- gas-phase dissociative ionization e⁻ + InMe2Br → InMeBr⁺ + CH3 + 2 e⁻: B2GP-PLYP-D3(BJ)//ωB97X-D3(BJ) (remark: not checked against measurements) thermochemical threshold energy at 0 K 9.37 eV
- monoclinic hafnium dioxide in P2₁/c, interstitial Au, net spin 0 μB at charge +3 and 1 μB at charge +2: DFT-r2SCAN (remark: one charge is never the lowest (negative U); such values missed their lab check) emission width at 0 K (electron capture at charge +3) 0.62 eV
- zincblende boron monophosphide in F4̄3m, substitutional N on the P site, neutral, 1e20 defects/cm³: r2SCAN + T-matrix and Boltzmann transport (remark: this method missed its lab check) lattice thermal conductivity at 300 K (free paths limited by boundaries to 20 nm) 30.2 W/(m K), lattice thermal conductivity at 300 K (free paths limited by boundaries to 100 nm) 82.4 W/(m K), lattice thermal conductivity at 300 K (free paths limited by boundaries to 1000 nm) 200 W/(m K)
- reaction Ti(N(CH3)2)Cl* → TiCl* + N(CH3)2* on Si-terminated C54-TiSi2(111): RPBE//rev-vdW-DF2 (remark: this method puts whole depositions too far uphill) reaction energy (each species adsorbed separately) 0.05 eV
- corundum (aluminium oxide), C–Si defect pair (C_{Al}–Si_{Al}), charge +2: DFT-r2SCAN (remark: such values missed their lab check) initial-state O 1s binding-energy shift from the perfect crystal (mean over 3 atoms 1.6 Å from the defect's centre) 0.26 eV, initial-state O 1s binding-energy shift from the perfect crystal (mean over 3 atoms 2.1 Å from the defect's centre) 3.26 eV, initial-state O 1s binding-energy shift from the perfect crystal (mean over 3 atoms 3.1 Å from the defect's centre) 0.69 eV, initial-state O 1s binding-energy shift from the perfect crystal (mean over 2 atoms 3.5 Å from the defect's centre) 0.88 eV, initial-state O 1s binding-energy shift from the perfect crystal (mean over 3 atoms 4.2 Å from the defect's centre) 0.82 eV
- O vacancy near the interface of a HfO₂ and SiO₂ bilayer on Si(110), HfO₂ outermost, 0.5 Å into the amorphous SiO2 from interface 1, the upper (110) face of Si against SiO2, total charge 0, reaction: Si-Si + H2 → Si-H + H-Si: r2SCAN+rVV10 (remark: one path at one site in one model; not checked against measurements) forward barrier 1.17 eV, reverse barrier 1.89 eV, reaction energy (final less initial state) -0.71 eV
- a-SiO₂ slab with 4.1 surface OH per nm², MoO2Cl2 adsorbed on a full inhibitor layer of 2,2,6,6-tetramethyl-3,5-heptanedione (enol) (bound by Hthd + OH* → C11H19O2* + H2O; 1.4 per nm²), less one molecule per cell,, 1.45 nm² cell: transition-state theory on ωB97M-V//r2SCAN+rVV10 (remark: not checked against measurements; one patch of a glass that a learned potential made; the slab has a lower form; with estimated vibrations) Arrhenius activation energy of molecular desorption (400 °C) 0.98 eV, log10 of the rate constant of molecular desorption in s⁻¹ (250 °C) 8.4, log10 of the rate constant of molecular desorption in s⁻¹ (400 °C) 10.6, log10 of the rate constant of molecular desorption in s⁻¹ (550 °C) 11.9
- zinc-blende CdS in F-43m, Er on Cd's site: HSE06 + a hydrogenic model with r2SCAN's band mass (remark: this method missed its lab check; 4f levels left out) transition level above valence band (+1/0) 2.08 eV, transition level below conduction band (+1/0) 0.03 eV
- β-trisilicon tetranitride in P6₃/m, C–O defect pair (C_{Si}–O_{N}), in its lowest form at each charge: DFT-r2SCAN (remark: the supercell may bias an open shell's anisotropy; not checked against measurements) slope of the formation energy with tensile biaxial strain in the (001) plane (charge 0) 18 meV/%, slope of the formation energy with tensile strain under uniaxial stress along [100] (charge 0, minimum over orientations) -73 meV/%, slope of the formation energy with tensile strain under uniaxial stress along [100] (charge 0, maximum over orientations) 112 meV/%
- the gas-phase dissociative ionization e⁻ + GaH2(OSiMe3) → GaH2 + OSiMe3⁺ (rearranged) + 2 e⁻: ωB97M-V//ωB97X-D3(BJ) (remark: not checked against measurements) thermochemical threshold energy at 0 K 10.67 eV
- the reaction Ni(iPr-dad)* → Ni(CH3CH(CH3)NCHCHNC(CH3)CH3)* + H* on Ni(111), iPr-dad: 1,4-diisopropyl-1,4-diazabutadiene: harmonic transition-state theory on r2SCAN+rVV10//rev-vdW-DF2 (remark: the same calculation in rev-vdW-DF2 missed its lab check on barriers) log10 of the forward rate constant in s⁻¹ (200 °C) 9.0, log10 of the forward rate constant in s⁻¹ (300 °C) 9.7, log10 of the forward rate constant in s⁻¹ (400 °C) 10.3, log10 of the backward rate constant in s⁻¹ (300 °C, per site at unit coverages) 6.3
- NiAl in Pm-3m, step along [010] on the Al-ended (100) surface, unreconstructed, one layer high, from the vicinal (501) surface with terraces 14.3 Å wide, second lowest-energy edge termination in PBEsol at midway chemical potentials, whose least coordinated atom is Al with 6 neighbours, with 0.5 more Al atoms per period than the crystal and its terraces would have, for the Al atom with 6 neighbours within 2.98 Å: DFT-PBEsol outward displacement from the bulk site (normal to the vicinal surface) -0.37 Å, mean change in its bond lengths from the bulk 3.0 %
- single gas-phase pair of neutral F and Ca atoms, lowest electronic state found, the interaction energy over the bare nuclei's repulsion: scalar-relativistic r2SCAN (remark: not checked against measurements) screening function (1.5 Å apart) -0.00157, screening function (1.6 Å apart) -0.00271
- an intermediate of the gas-phase ligand exchange Ir(acac)(CO)2 + SiH2Cl2 → IrCl(CO)2 + SiH2ClOC(CH3)(CHC(CH3)(O)), singlet, with both the old and the new bonds; acac: acetylacetonate: ωB97X-D3(BJ) entropy at 298 K and 1 bar relative to the separated reactants -158.0 J/(mol K), total Hirshfeld charge on the first reactant's atoms 0.11 e
- diamond-cubic germanium in Fd3̄m, interstitial C, charge +1, 1 unpaired electron, no free-carrier scattering, 1e20 defects/cm³: r2SCAN + T-matrix and Boltzmann transport (remark: this method missed its lab check on dopants that give free carriers; leaves out scattering by the defect's spin or reorientation; rough, as its electronic state depends on the k-points) mean phonon-defect scattering rate from the force-constant change alone (0.5 THz) 0.10 ns⁻¹, mean phonon-defect scattering rate from the force-constant change alone (1 THz) 2.4 ns⁻¹, mean phonon-defect scattering rate from the force-constant change alone (1.5 THz) 39 ns⁻¹, mean phonon-defect scattering rate from the force-constant change alone (2 THz) 76 ns⁻¹, mean phonon-defect scattering rate from the force-constant change alone (3 THz) 46 ns⁻¹, mean phonon-defect scattering rate from the force-constant change alone (4 THz) 37 ns⁻¹
- hydrogenated amorphous SiCN with 21 atomic percent hydrogen (simulated as Si₄₆N₃₂C₂₆H₂₈), one triplet O2 molecule: PBE0-D3(BJ) on r2SCAN+rVV10 geometries (remark: not checked against measurements; the glass is a bond-switching model; the search can miss sites where the gas takes an electron or reacts; for the intact gas, which may also react with the glass; may be too low, as a cell with no path isn't counted; in some cells another electronic state may be lower) barrier to permeation (highest point of the easiest path through the glass, relative to the free gas, median over 3 cells) 1.29 eV, barrier to diffusion (highest point of the easiest path through the glass, relative to the lowest site, median over 3 cells) 1.53 eV
- a 5-atom Au cluster on Rh(111), lowest flat-lying form: DFT-PBEsol shortest Au-Au distance within the cluster 2.74 Å, shortest distance to a surface Rh atom 2.66 Å, net Bader charge on the cluster -0.54 e, net Hirshfeld spin moment on the cluster 0.0 μB, adhesion energy against the free cluster frozen in this shape (positive if bound) 8.95 eV
- Nb₂B₃ in Cmcm, averaged over orientations, single crystal with fully diffuse surfaces: RPBE + a Boltzmann size-effect model (remark: not checked against measurements; its bulk resistivity comes from a calculation that missed its lab check) square-wire resistivity at 295 K (5 nm wide) 35.7 μΩ cm, square-wire resistivity at 295 K (10 nm wide) 24.1 μΩ cm, square-wire resistivity at 295 K (20 nm wide) 18.2 μΩ cm, square-wire resistivity at 295 K (50 nm wide) 14.8 μΩ cm
- m-ZrO₂ (P21/c) with Ce on 6.25% of cation sites, dopants filling adjacent cation planes in turn normal to the polar-phase b axis, stress-free, Zr30Ce2O64 cell: HSE06 on r2SCAN+rVV10 geometries (remark: not checked against measurements) computed band gap (counting any defect levels) 4.08 eV
- gas-phase reaction InCl2(NEt2) → InHCl2 + EtN=CHMe: PBE0-D3(BJ) (remark: not checked against measurements) activation enthalpy at 298 K (one step) 139.1 kJ/mol, activation entropy at 298 K and 1 bar (one step) -17 J/(mol K)
- gaseous Si2F6, name: hexafluorodisilane: ωB97M-V without VV10//ωB97X-D3(BJ) dipole moment 0.00 D, mean static electronic polarizability 6.80 Å³
- OSiO(a) → SiO(a) + O(a) on the Si-terminated (112) face of the tetragonal polymorph of MoSi₂: harmonic transition-state theory on rev-vdW-DF2 (remark: this method missed its lab check on barriers; the surface itself rearranges) log10 of the forward rate constant in s⁻¹ (200 °C) 1.6, log10 of the forward rate constant in s⁻¹ (300 °C) 3.7, log10 of the forward rate constant in s⁻¹ (400 °C) 5.1, log10 of the backward rate constant in s⁻¹ (300 °C, per site at unit coverages) 8.8
- monoclinic Hf₀.₅Zr₀.₅O₂, space group P21/c, with La on 6.25% and Ta on 6.25% of cation sites, clamped to the polar phase's (001) plane at -2% biaxial strain, in its own lowest orientation, one quasi-random Hf14Zr14La2Ta2O64 cell: DFT (LDA) (remark: not checked against measurements) shortest edge of the pseudocubic cell 4.934 Å, middle edge of the pseudocubic cell 5.112 Å, longest edge of the pseudocubic cell 5.332 Å
- Si₃H₈ on tetragonal WSi₂(112) with Si termination: detailed balance with unit sticking on r2SCAN+rVV10//rev-vdW-DF2 (remark: the same calculation in rev-vdW-DF2 missed its lab check on binding energies) log10 of the desorption rate constant in s⁻¹ (200 °C) 11.4, log10 of the desorption rate constant in s⁻¹ (300 °C) 12.2, log10 of the desorption rate constant in s⁻¹ (400 °C) 12.7
- amorphous Ga-Zn-O with Ga:Zn = 1:5, Zn atom (neighbours O at 1.93, 2.06 and 2.10 Å; nearest metal Zn at 2.90 Å; 1.84 Å from the defect) with the most spin in its sphere at an O vacancy (charge +1; the missing O was bonded to 4 Zn; nearest metals Zn at 1.8 Å, Zn at 2.3 Å, Zn at 2.5 Å, Zn at 2.7 Å and Zn at 3.1 Å): DFT-r2SCAN (remark: not checked against measurements; a learned potential made the glass; it may ionize in a larger cell; the isotropic part lacks core polarization; this form is never the stable one in HSE06) isotropic ⁶⁷Zn hyperfine coupling 541 MHz, principal ⁶⁷Zn hyperfine value (smallest in size) 531 MHz, principal ⁶⁷Zn hyperfine value (middle in size) 532 MHz, principal ⁶⁷Zn hyperfine value (largest in size) 559 MHz
- low-density non-crystalline InGaZnO₄ (mass density 5.53 g/cm³), Zn atom (bonded to 5 O; 2.70 Å from the defect) at interstitial H (charge +1; as a hydroxyl; nearest metals Ga at 2.3 Å, Zn at 2.6 Å, Zn at 2.7 Å, Ga at 2.9 Å and In at 3.1 Å): HSE06 on r2SCAN geometries (remark: such values missed their lab check; a learned potential made the glass) quadrupole coupling C_Q of ⁶⁷Zn -29.2 MHz
- polar Pca2₁ ZrO₂ containing Al on 6.25% of cation sites together with compensating O-site vacancies on 1.56% of O sites, (001) film at 0% biaxial strain, one quasi-random Zr30Al2O63 cell, single domain, axis 1 the long one and 3 along the polarization as counted from fluorite: r2SCAN+rVV10 (remark: not checked against measurements) piezoelectric constant e33 -1.34 C/m², piezoelectric constant e31 -1.20 C/m², piezoelectric constant e32 -2.03 C/m², piezoelectric constant e15 -0.15 C/m², piezoelectric constant e24 1.08 C/m²
- fluorine-terminated silicon (100) in the 2×1 reconstruction (one F at each end of every dimer), one impact of a neutral 5 eV Cl atom, incident along the normal, on a line that passes 1.31 Å from Si 2.5 Å below the top and 0.63 Å from Si 3.9 Å below the top, slab at 0 K, depths below the host's highest atom, negative above it: r2SCAN molecular dynamics (remark: the total energy wasn't well conserved; one trajectory, not a mean) kinetic energy of the slab (at 73.8 fs) 0.68 eV, kinetic energy of the slab (at 86.4 fs) 0.44 eV, kinetic energy of the slab (at 97.7 fs) 0.84 eV, kinetic energy of the slab (at 106.5 fs) 1.22 eV, kinetic energy of the slab (at 175.5 fs) 1.96 eV, kinetic energy of the slab (at 229.5 fs) 2.74 eV
- Y₅Si₃C in P6₃/mcm, r2SCAN structure: r2SCAN with spin–orbit coupling mean Fermi velocity 2.30 ×10⁵ m/s
- SiBr₂I₂ adsorbed on the Si-terminated HfSi(210) surface (b < c < a): detailed balance with unit sticking on rev-vdW-DF2 (remark: this method missed its lab check on binding energies; an adsorbate has partly split; some starts fell apart, so it may be short-lived) log10 of the desorption rate constant in s⁻¹ (200 °C) -16.9, log10 of the desorption rate constant in s⁻¹ (300 °C) -11.1, log10 of the desorption rate constant in s⁻¹ (400 °C) -7.0
- Ge(OMe)4 adsorbed on bare Cu(111), coverage 1.14 per nm², intact: r2SCAN+rVV10 (remark: at best metastable, as a reacted form is lower in r2SCAN+rVV10) deformation energy of the surface 0.17 eV, deformation energy of the adsorbate 3.27 eV, interaction energy of the deformed adsorbate and surface -4.81 eV, nonlocal dispersion term of the adsorption energy -0.81 eV
- intermediate in the aqueous cleavage of the Ge-Ge bond of Ge(GeH3)2(OH)-GeH3 (a cluster model of germanium) by HF2⁻, 3 further explicit waters, etchant at 1 mol/L, direct path with no adduct; at this point: with the bond broken and a new group on the center: B3LYP-D4/C-PCM Ge-Ge distance (bond to the leaving group) 3.955 Å, Ge-F distance (new bond) 1.832 Å, angle between the new bond and the bond to the leaving group 172 degrees